DFT results

HfSi3C2Ge2 (P3m1, trigonal) (pressure: 12 GPa) was studied in PW91, where its calculated bandgap equals 0.00 eV.
ordered Hf0.25Zr0.5Ti0.25O2 (P2, monoclinic) (P2 ordering, 25% unlike pairs) was studied in DFT (PBEsol), where its volume per atom equals 13.4 Å³/atom.